Simulation summary

Task: estimate the r2SCAN result for Ba2PtTiO6 (Fm-3m, no. 225).
Answer: formation energy per atom -2.56 eV per atom